rMS-RPBEl run on D022 TiAl3 [#139] finished: electronic density of states near the Fermi level (within about 0.4 eV) = 0.457 states/eV per atom
PBEsol+DMFT run on Ta-Nb-W-Co compound Ta2NbWCo8 [#156], neutral antisite W on the Ta sublattice (W_Ta) (next to 12 Co, 3 Ta and 1 W), 36-atom cell finished: largest screened d-shell local moment in the paramagnetic phase = 0.409 Bohr magnetons, maximum short-time (τ = 0) d-shell moment = 1.747 Bohr magnetons